{"formula": "GaIrV2", "sg": "Immm, #71", "xc": "r2SCAN", "gallium 4p occupation number per atom": 2.5, "DOS-weighted average of E − E_F over occupied Ga 4p states [eV]": -4.01}
{"formula": "TaWMo", "sg": "Fmm2", "xc": "r2SCAN", "ε_2 at 0.5 eV excluding the intraband (Drude) term": 56, "ε_2 at 0.75 eV excluding the intraband (Drude) term": 38, "ε_2 at 1 eV excluding the intraband (Drude) term": 30, "ε_2 at 1.25 eV excluding the intraband (Drude) term": 31, "ε_2 at 1.5 eV excluding the intraband (Drude) term": 30, "ε_2 at 2 eV excluding the intraband (Drude) term": 23}
{"formula": "FeGeO6Sr2", "sg": "Fm-3m, #225", "xc": "r2SCAN+U", "average QTAIM charge of Sr [e]": 1.63, "average QTAIM charge of Fe [e]": 1.98, "average QTAIM charge of Ge [e]": 2.52, "average QTAIM charge of O [e]": -1.29}
{"formula": "Ag6PdF8", "sg": "P-31m", "xc": "r2SCAN", "average Bader volume per Ag atom [Å³]": 17.9, "average Bader volume per Pd atom [Å³]": 14.1, "average Bader volume per F atom [Å³]": 12.1}
{"formula": "Cu2US4", "sg": "Imma", "xc": "r2SCAN", "minimum Cu–S interatomic distance [Å]": 2.28, "minimum U–S interatomic distance [Å]": 2.53}
{"formula": "mercury telluride (HgTe)", "sg": "F-43m, #216", "xc": "r2SCAN+rVV10", "average QTAIM charge of Hg [e]": 0.17, "average QTAIM charge of Te [e]": -0.17}
{"formula": "Al2CNiZr3", "sg": "Fd-3m, #227", "xc": "r2SCAN", "optical absorption per unit volume of a small spherical particle in water between 400 and 700 nm [μm²/μm³]": 16, "optical absorption per unit volume of a small spherical particle in water between 700 and 1350 nm [μm²/μm³]": 4.0}
{"formula": "Er2O2Se", "sg": "P-3m1", "xc": "HSE06", "remark": "4f levels left out", "calculated smallest direct gap [eV]": 3.23}
{"formula": "C16H12N2O8Zn", "sg": "Fdd2, #43", "xc": "r2SCAN+rVV10", "modulus of rigidity (G) [GPa]": 7.7, "Young's modulus [GPa]": 20.9, "negative ratio of transverse to axial strain": 0.36, "mass per unit volume [g cm⁻³]": 1.87, "bulk modulus B [GPa]": 19.7, "elastic anisotropy index Aᵁ": 9.7}
{"formula": "GaOSc2Zr", "sg": "P4/mmm, #123", "xc": "r2SCAN", "minimum Sc–O interatomic distance [Å]": 2.14, "minimum Zr–O interatomic distance [Å]": 2.28, "minimum Zr–Ga interatomic distance [Å]": 3.02}
{"formula": "Cu2F6Ga", "sg": "Pnnm, #58", "xc": "r2SCAN", "modulus of rigidity (G) [GPa]": 18.5, "Young's modulus [GPa]": 49.1, "negative ratio of transverse to axial strain": 0.33, "mass per unit volume [g cm⁻³]": 4.55, "bulk modulus B [GPa]": 39.5, "elastic anisotropy index Aᵁ": 1.4}
{"formula": "DyNi4P2", "sg": "P42/mnm, #136", "xc": "r2SCAN", "Dy 5d contribution to N(E_F) in states per eV per Dy atom": 0.52, "Ni 3d contribution to N(E_F) in states per eV per Ni atom": 0.86, "P 3p contribution to N(E_F) in states per eV per P atom": 0.39}